First-principles data

Compound; Space group; System; Method; Remark; Result; experiment
Ti3Rh5; P4/mmm, no. 123; -; SevenNet-l3i5 (machine-learned potential); doubtful: it relaxed to a cell whose proportions differ from the given one's by over 8%; lowest optical phonon at the zone centre (negative if imaginary) 57.02 cm⁻¹; -
CrB-type YGe; -; -; MACE-MPA-0 (machine-learned potential); -; formation energy -0.91 eV per atom; -
TaN; Cmcm; -; DFT-PBEsol; -; phonon-limited resistivity at 300 K 16.3 μΩ cm; TaN (phase not stated): resistivity 135 μΩ cm (298 K)
Hf2GaN; P6_3/mmc, no. 194; +1.5% [1-100] uniaxial strain; HISS; doubtful; density of states within about 0.2 eV of the Fermi level 0.255 states/eV per atom; -
CaYCdAg; F-43m, no. 216; -; MACE-MPA-0 (machine-learned potential); without LO-TO splitting; highest zone-center phonon 160 cm⁻¹; -
SrYGa2; Amm2, no. 38; -; optB88-vdW; doubtful: the average over energy may be far from the value at the Fermi level itself, and can even change the other way; density of states within about 0.2 eV of the Fermi level 0.697 states/eV per atom; -
Al5P4Sb; I-4, no. 82; -3% (001) biaxial strain; DFT (r2SCAN); -; "lowest optical phonon at the zone centre (negative if imaginary) 122.5 cm⁻¹; mean lattice thermal conductivity at 300 K 32.37 W/(m K); lattice thermal conductivity across the c axis at 300 K 32.40 W/(m K); lattice thermal conductivity along the c axis at 300 K 32.30 W/(m K); mean lattice thermal conductivity at 300 K with a single isotope of each element 32.70 W/(m K)"; -
cristobalite-type boron arsenate; -; -; G0W0+BSE; -; "binding energy of the lowest direct exciton 1.820 eV; energy of the lowest bright exciton 6.673 eV; refractive index at 589 nm with excitons 1.706"; refractive index 1.68 (tetragonal, at 589 nm)